Computed values

formula, system, functional, remark, width of a shear stacking boundary according to the Frenkel-Kontorova model [nm]
bilayer of GaSe-type GaInSe2 (Se-Ga-In-Se from the bottom) on GaSe-type GaInSe2 (Se-In-Ga-Se from the bottom) sliding from AbbA BccB to AbbA CaaC stacking, "bottom-up stacking notation, uppercase anions", DFT (LDA), the same calculation in r2SCAN+rVV10 missed its lab check, 3.48
"bilayer MoSSe along the AbA BcB → AbA CaC sliding path (bottom layer S-Mo-Se, top layer Se-Mo-S, read upward)", "compressed along the stacking direction at 4 GPa, stacking written bottom first, anions in caps", optB86b-vdW, the same calculation in r2SCAN+rVV10 missed its lab check; sensitive to the choice of valence shells, 2.49
bilayer of MoSiGeN4 (N-Si-N-Mo-N-Ge-N from the bottom) on MoSiGeN4 (N-Ge-N-Mo-N-Si-N from the bottom) sliding from AbBcBbA BcCaCcB to AbBcBbA CaAbAaC stacking, "bottom-up stacking notation, uppercase anions", optB86b-vdW, the same calculation in r2SCAN+rVV10 missed its lab check, 6.62